Crystal; Space group; Case; Functional; Remark; Result
surface-fluorinated α-Al2O3(0001), 10.2 F nm⁻²; -; reaction Al(CO)* + CO(g) → Al(CO)2* at a top Al atom (originally bonded to 3 F and 3 O), on a reconstructed surface, cell area 1.37 nm²; RPBE//r2SCAN+rVV10; "not checked against measurements; a state may be metastable; the starting site has a lower form; the surface has many rebuilt forms, and lower ones may exist"; ΔE_rxn for the ligand-uptake step 0.39 eV
amorphous form of In2O3; -; O atom (bonded to 3 In at 2.05 to 2.19 Å), non-defective cell, melt-quench realization 3; HSE06 on r2SCAN geometries; "such values missed their lab check; a learned potential made the glass"; ¹⁷O quadrupolar coupling constant C_Q 5.09 MHz
clean NiSi(010) surface (indexed in Pnma with b as the shortest axis); -; "As atom (in AsH; bonded to H, and to Si and 2 Ni of the surface) of reacted AsH3 (split into AsH (on Ni and Si) and 2 × H (on Si)), coverage 0.89 × 10¹⁴ cm⁻²"; PBEsol ΔSCF on r2SCAN+rVV10 geometries; "its lab check passed, but had no case like this; the thin slab distorts; the surface is metastable, as it has a lower form; its calibration, in a metal, may not carry over; other products may be lower"; EB(As 3d5/2) (EF = 0, calibrated to one experimental line) 41.02 eV
amorphous SiO2 slab terminated with OH at an areal density of 4.1 nm⁻²; -; "etch step (*O)SiF3 + SF4(g) → *OSF3 + SiF4(g) (SF4 breaking the last Si-O back bond; once the site has reacted with 2 HF), initial d(Si-F) = 1.56, 1.57, 1.57 Å and d(Si-O) = 1.60 Å at the reacting Si, 1.60 Å bond broken, cell area 1.45 nm²"; HSE06-D3(BJ)//r2SCAN+rVV10 with a ωB97M-V cluster correction; "r2SCAN+rVV10 missed its lab check on barriers; a better way to the gas may need less; one patch of a glass that a learned potential made; one site of one small amorphous model; the surface is metastable, as it has a lower form"; overall Ea (max. rise from any state to a later one, incl. desorption) 0.82 eV
hydroxylated m-HfO2(-111) surface (OH coverage: 2.3 nm⁻² terminal, 2.3 nm⁻² bridging); -; "band of the bend of OH bonded to two Hf (mixed with the Hf-O stretch of OH bonded to two Hf; the 4th highest in wavenumber of 5 such; one mode per cell) at the reacting site after the step O-H* + HfBr4 → O-HfBr3* + HBr, supercell cross-section 1.3 nm²"; rev-vdW-DF2; "such values missed their lab check in r2SCAN+rVV10; the product may have lower forms; less sure, as it couples to atoms that were held"; harm. freq. 594 cm-1
diamond cubic Si; -; Cl at an interstitial site, charge-state-specific ground-state geometry; r2SCAN; -; "defect relaxation volume for q = 0 18.7 Å3; lowest (most negative or least positive) strain derivative of the formation energy among defect orientations, (001) biaxial tension, q = 0 -148 meV/%; largest (most positive or least negative) strain derivative of the formation energy among defect orientations, (001) biaxial tension, q = 0 -141 meV/%; lowest slope of formation energy vs. tensile strain among defect orientations, uniaxial stress along [110], charge 0 -126 meV/%; strain derivative of the defect formation energy for uniaxial stress along [110] (tensile strain positive), charge state 0, maximum over defect orientations -6 meV/%"
a Si dangling bond (backed by two Si and one O) near the interface of Al2O3 on Si(001); -; 0.6 Å into the Si from interface 2, the lower (001) face of Si against Al2O3, total charge 0, reaction: Si• + H2 → Si-H + H; HISS + transition-state theory with a kT/h prefactor; "one path at one site in one model; the released atom ends up bonded, not free; the same calculation in HSE06 missed its lab check"; "common logarithm of the forward rate coefficient in s⁻¹, with zero-point correction, at 125 °C 2.7; common logarithm of the forward rate coefficient in s⁻¹, with zero-point correction, at 400 °C 7.1"
the aqueous conversion of [MoO2Cl(OH)(H2O)2] (distorted octahedral, singlet) to [MoO2Cl(OH)(H2O)] (trigonal bipyramidal, singlet); -; balanced by liquid water; PBE0-D3(BJ)/SMD//B3LYP-D4 with no outer waters; not checked against measurements; Gibbs energy change under standard-state conditions at 25 °C 4.7 kJ/mol
monoclinic tungsten oxide WO3; P21/c; C at an interstitial site; r2SCAN; -; distance between C and its nearest neighbor O in the +4 charge state 1.28 Å
the aqueous cleavage of the Ge-Ge bond of GeH(SiH3)2-GeH3 (a cluster model of SiGe) by water; -; 3 further explicit waters, in pure water, direct path with no adduct; ωB97M-V/SMD//B3LYP-D4; this method missed its lab check; "Gibbs free energy of the reactant complex relative to the separated reactants at 25 °C 19.9 kJ/mol; ΔG‡ of the first step (concerted Ge–O formation and Ge–Ge cleavage) measured from the separated reactants at 25 °C 187.6 kJ/mol; Gibbs free energy of the intermediate (bond cleaved, new group on the central atom) relative to the separated reactants at 25 °C 171.7 kJ/mol; G(product complex) − G(separated reactants) at 25 °C 48.4 kJ/mol"
F_O in low-density a-InGaZnO4 (5.53 g/cm³); -; O site with d(O–Ga) = 1.83 Å, d(O–Zn) = 1.98, 2.49 Å and d(O–In) = 2.16 Å in the defect-free cell, εF at CBM, μ = ½E(F2) and ½E(O2); HISS; "a learned potential made the glass; not checked against measurements; one site in one model; in a larger cell the conduction band may take its electrons"; formation energy in charge state -1 0.88 eV
cubic Ir; Fm-3m; substitutional Zn; r2SCAN; -; "defect relaxation volume (216-site supercell) -0.6 Å3; shortest defect–Ir distance 2.72 Å; Bader charge on the Zn point-defect atom 0.70 e"
gaseous SiH3(CF3); -; name: (trifluoromethyl)silane; ωB97X-D3(BJ); -; "zero-point energy EZP 1.067 eV; lowest vibrational frequency in the harmonic approximation 130 cm-1; highest harmonic frequency ω_max 2300 cm-1"
the product complex of the gas-phase ligand exchange Ir(EtCp)(cod) + Al(CH3)3 → Ir(CH3)(cod) + Al(EtCp)(CH3)2; -; "singlet; cod: 1,5-cyclooctadiene"; ωB97X-D3(BJ); -; "aluminum–carbon distance for the bond that the reaction forms 2.20 Å; Al-C MBO (bond formed on reaction) 0.62"
β-Si3N4; -; C atom occupying a N lattice site, charge -1, on the N site with 3 Si at 1.73 to 1.74 Å, atom: Si with 1 C at 1.74 Å and 3 N at 1.76 Å, 1.7 Å from the defect; r2SCAN ΔSCF; "such values missed their lab check; the frozen core may make Si's shifts 10 to 20% too large"; "Si 2p core-level binding energy shift from the defect-free crystal -1.54 eV; initial-state contribution to the Si 2p core-level shift relative to the perfect crystal -1.40 eV; core-hole screening component of the silicon 2p XPS chemical shift vs. the defect-free crystal -0.14 eV"
initially bare GaN(10-10), after adsorbing 18.3 F per nm²; -; reaction F(g) → F(surface), 0.99 nm² cell; HSE06//r2SCAN+rVV10; "not checked against measurements; a rebuilt layer, which a real surface needn't reach"; ΔEr averaged over coverage from 0 to this value -3.91 eV
SiClI3* on Si-terminated NiSi2(111); -; -; rev-vdW-DF2; this method missed its lab check; "Ead (negative = bound) -0.71 eV; formation energy referenced to gas-phase HCl, SiH4, HI and H2 -3.46 eV"
clean Au(111); -; ordered monolayer of the thiol C8H18S (R-SH → RS* + ½ H2, R = octyl), 2-molecule cell, 3.92 molecules/nm²; rev-vdW-DF2; "this kind of calculation missed its lab check; without the metal adatoms that real thiolates bind; such tilts were far too large; without the herringbone reconstruction"; average cant angle of the tails, measured from the surface normal 44 °
isolated Rh adatom at the B-type step (triangular microfacet) on Cu(111); -; -; transition-state theory on RPBE with r2SCAN+rVV10's prefactor; "the same calculation in r2SCAN+rVV10 missed its lab check on barriers; the adatom is metastable, as it's lower once it enters or rearranges the surface; only a scale, as the barrier is under 3 kT"; "k_terrace per path for hopping (T = 25 °C) 1.9e+11 s⁻¹; k_terrace per path for hopping (T = 100 °C) 3.1e+11 s⁻¹; k_terrace per path for hopping (T = 250 °C) 5.4e+11 s⁻¹; k_terrace per path for hopping (T = 400 °C) 7.3e+11 s⁻¹"
H-covered GaP(001)-2×2; -; "reaction In(CH3)3(g) + H* → In(CH3)2* + CH4(g) (exchange with a surface group; the molecule's C atom bonds to the surface group's H atom, and the rest of the molecule stays on the surface) at a surface P atom, one H on each dimer, 1.18 nm² cell"; r2SCAN+rVV10; -; "zero-point correction to Ea from the adsorbed state -0.05 eV; zero-point energy correction to the transition-state energy relative to the separated reactants -0.02 eV; change in the pre-reaction adsorption energy on including ZPE 0.03 eV; ZPE(separated products) − ZPE(separated reactants) 0.08 eV"
bare Pt(111); -; dichlorobis(cyclopentadienyl)hafnium adsorbed, 1.07 nm² cell; transition-state theory on rev-vdW-DF2//r2SCAN+rVV10; "this method missed its lab check on desorption; a lower, reacted state exists; its electronic state is in doubt"; "activation energy for molecular desorption from the Arrhenius equation at 250 °C 1.11 eV; log10 of the first-order rate constant for molecular desorption in s⁻¹ at 150 °C 4.8; log10 of the first-order rate constant for molecular desorption in s⁻¹ at 250 °C 7.4; log10 of the first-order rate constant for molecular desorption in s⁻¹ at 350 °C 9.1; log10 of the first-order rate constant for molecular desorption in s⁻¹ at 450 °C 10.3"
acac_ad + H2O_ad → Hacac_ad + OH_ad on the (321) surface of Mo; -; Hacac: acetylacetone (enol), acac: acetylacetonate; harmonic transition-state theory on RPBE//rev-vdW-DF2; -; "log10 of the forward rate constant in site⁻¹ s⁻¹ at 200 °C and unit coverages 6.8; log10 of the forward rate constant in site⁻¹ s⁻¹ at 300 °C and unit coverages 7.7; log10 of the forward rate constant in site⁻¹ s⁻¹ at 400 °C and unit coverages 8.3; log10 of the reverse reaction rate per site in s⁻¹ at unit coverages and 300 °C 2.6"
oxygen vacancy after addition of 2 H in the near-interface region of Al2O3 (amorphous) on In2O3(001) (bixbyite); -; 1.2 Å deep in a-Al2O3, measured from interface 1; r2SCAN; "one site in one model; a lower structure may be missing; the passivant doesn't stay bonded at the defect; includes a wider rearrangement of the stack; its depth differs with its charge; not checked against measurements"; "binding energy (positive if bound) relative to 2 separate atoms of interstitial H 4.9 Å into the amorphous Al2O3 (Fermi level at the VBM of bixbyite In2O3) 0.05 eV; binding energy (positive if bound) relative to 2 separate atoms of interstitial H 4.9 Å into the amorphous Al2O3 (Fermi level at mid-gap of bixbyite In2O3) 0.05 eV; binding energy (positive if bound) relative to 2 separate atoms of interstitial H 4.9 Å into the amorphous Al2O3 (Fermi level at the CBM of bixbyite In2O3) 0.05 eV"
gas-phase reaction BiCl2(NEtMe) → BiCl2 + NEtMe; -; -; ωB97M(2)//PBE0-D3(BJ); not checked against measurements; bond dissociation energy at 298 K (as an enthalpy) 196.8 kJ/mol
the reaction CH3CHO* → CH3CO* + H* on Ru(0001); -; -; rev-vdW-DF2; this method missed its lab check; "reaction barrier measured from the adsorbed reactant 0.06 eV; apparent activation barrier, referenced to the gas-phase reactant -1.16 eV"
4H-SiC; P63mc; Au at an interstitial site, total magnetization (μB): 1 for q = 0, 0 for q = -1, metastable minimum for q = 0; HISS; "one charge is never the lowest (negative U); such values missed their lab check"; "classical (Franck-Condon) emission energy for radiative electron capture at charge 0 0.67 eV; vertical photoionization energy for electron emission from charge state -1 1.68 eV; vertical transition energy for radiative hole capture, initial charge state -1 2.00 eV; vertical hole photoionization energy of the defect in charge state 0 3.01 eV"
HfN; Fm-3m; in tension along [100], other stresses relaxed; r2SCAN; -; "lateral strain ε_lat parallel to [010] at 1% axial extension -0.2 %; lateral strain ε_lat parallel to [010] at 2.5% axial extension -0.4 %; lateral strain ε_lat parallel to [010] at 5% axial extension -0.7 %; lateral strain ε_lat parallel to [010] at 7.5% axial extension -1.0 %"
the gas-phase dissociative electron attachment e⁻ + SiH3(OPh) → SiH3 + OPh⁻; -; -; ωB97M-V//ωB97X-D3(BJ); not checked against measurements; 0 K thermochemical threshold energy 1.76 eV
bare W(110); -; C atom (bonded to 2 H, O and C) of intact adsorbed EtOH, coverage 0.88 per nm²; RPBE ΔSCF on r2SCAN+rVV10 geometries; not checked against measurements; core-level C 1s binding-energy shift (relative to C bonded to 2 H, O and C in gaseous EtOH, after adding the adsorbate-free surface's work function) -0.85 eV
the gas-phase reaction Sb(SiMe3)3 + HF → Sb(SiMe3)2F + SiHMe3; -; -; ωB97M(2)//PBE0-D3(BJ); not checked against measurements; ΔH_298K for the reaction 27.3 kJ/mol
Ta(CH3C(CH2)(CH3)N) adsorbed on N-terminated ε-TaN(10-11); -; -; RPBE//rev-vdW-DF2; the same calculation in rev-vdW-DF2 missed its lab check; formation energy w.r.t. Ta(s) + CH4(g) + NH3(g) + H2(g) 3.84 eV
the gas-phase reaction ZnEt2 + H2O → ZnEt(OH) + C2H6; -; -; transition-state theory on r2SCAN-D4//PBE0-D3(BJ); "not checked against measurements; the barrier from the reactants' complex may be much higher"; "common logarithm of the pseudo-unimolecular rate constant in s⁻¹ at 200 °C with the co-reactant at 100 Pa -4.0; common logarithm of the pseudo-unimolecular rate constant in s⁻¹ at 300 °C with the co-reactant at 100 Pa -2.8; common logarithm of the pseudo-unimolecular rate constant in s⁻¹ at 400 °C with the co-reactant at 100 Pa -2.0"